Simulation summary

PdSe2 (space group Pa-3), Rh substituting for Pd, 1 in 8 | DFT-PBEsol | lattice constant a: 6.130 angstrom | ⟨d⟩ from the doped site to its 6 NNs: 2.494 angstrom | atomic volume change ΔΩ/Ω0: -1.000 %
CdHgS2 (11-20) surface (space group P3m1, trigonal), thickness t = 8.4 Å | RPBE | ionisation energy: 5.86 eV
ScIn3N4 (space group Pm-3m, cubic) | DFT-PBEsol | calculated HOMO-LUMO gap: 0.192 eV
Ba2CaPbNb4O12 (space group Fmmm, orthorhombic), neutral lead-on-barium antisite defect (Pb_Ba), cell size N_atoms = 40 | DFT-PBEsol | DOS within ~0.4 eV of EF: 0.295 states/eV per atom
Nb4FeSi (space group P4/mcc, tetragonal) | MACE-MPA-0 (machine-learned potential) | formation enthalpy: -0.32 eV per atom
Cs2Ca2BrCl5 (space group I4/mmm) | DFT-PBE (remark: doubtful: the cell and its end members may not have kept one structure) | energy of mixing ΔE_mix (reference states: CsCaBr3 and CsCaCl3, both in space group Pm-3m): 2.128 meV atom⁻¹
Co3O4 (space group Fd-3m), neutral N interstitial, 28-atom cell | WC (remark: doubtful: the moment doesn't fit the electron count, so bands are partly filled on this k-mesh) | M_tot per cell: 0.619 Bohr magnetons | maximum site-projected spin moment: 2.315 Bohr magnetons
In2SeS (space group R3m, rhombohedral), 2D sheet, 1 ML | HSE06@PBE (remark: doubtful) | ionisation energy: 6.79 eV
body-centered tetragonal In (001) surface, thickness t = 4.6 Å | DFT-PBEsol (remark: doubtful) | DOS within ~0.2 eV of EF: 0.811 states/eV per atom
Sn2ReWS8, sheet | DFT-PBEsol (remark: doubtful) | mixing enthalpy ΔH_mix with respect to SnReS4 and SnWS4 in the same 2D structure: -1.075 meV atom⁻¹
W2MoSi6 (space group Fmmm), neutral Si vacancy (next to 3 Mo, 5 Si and 2 W), 27-atom cell | DFT-PBEsol | DOS within ~0.4 eV of EF: 0.344 states/eV per atom
marcasite-type FeSe2 (100) surface, thickness t = 4.7 Å | DFT-PBE (remark: doubtful: it includes the strain energy of another functional's geometry) | surface energy σ: 1.79 J m⁻²
BiSb3Te6, arsenic at the tellurium position (As_Te) (site 3 of 6) in a sheet, substitution level 1/18 | DFT-r2SCAN | work function φ: 4.74 eV
SnPbSTe (space group R3m), (11-20) surface, 8.8 Å film | HSEsol | calculated electronic band gap: 1.41 eV
TiSi (space group Cmmm, orthorhombic) | DFT-r2SCAN (remark: doubtful: it includes the strain energy of another functional's geometry) | formation enthalpy: -0.53 eV per atom [measured: TiSi (orthorhombic, Pnma): formation enthalpy -39.2 kcal/mol, or -0.85 eV/atom]
SnSi5C6 (space group Cm, monoclinic), aluminum at the tin position (Al_Sn), substitution level 1/4 | DFT-PBE | calculated maximum bandgap in the neighbourhood of the Fermi energy: 1.374 eV | calculated HOMO-LUMO gap: 0.000 eV